Computed values

vdW-DF-cx predicts that Al<sub>6</sub>RhSr [P4/mmm] has a calculated VBM–CBM gap of 0.00 eV.

r²SCAN predicts that CdZnMg<sub>4</sub>S<sub>6</sub> [C2/m] (at 5 GPa) (remark: without LO-TO splitting) has a highest optical phonon frequency at Γ of 401 cm-1.

PET-OMat-S (machine-learned potential) predicts that Zn2Ga2Sn2Sb5P [C2] has a B<sub>0</sub> of 44 GPa.

rev-vdW-DF2 predicts that SnNi<sub>3</sub> [I4/mmm] (-3% biaxial strain in the (110) plane, other dimensions held) has an average DOS within approximately ±0.2 eV of the Fermi level of 0.563 states/eV per atom and an average v<sub>F</sub> of 4.501 10⁵ m/s.